DFT results

1. CaRhN (P42/mmc, No. 131): PBEsol+DMFT largest long-lived d-shell local moment in the paramagnetic state 0.089 Bohr magnetons, maximum equal-time d-shell moment 1.233 Bohr magnetons, mass enhancement m*/m 1.124
2. Ru2W3CN4 (P3m1, No. 156): PBEsol+DMFT largest long-lived d-shell local moment in the paramagnetic state 0.459 Bohr magnetons, maximum equal-time d-shell moment 1.731 Bohr magnetons, mass enhancement m*/m 1.283